Calculated properties

## Ru2Os8B13H (space group R3m)
DFT (r2SCAN) results
volume: 9.5 Å³/atom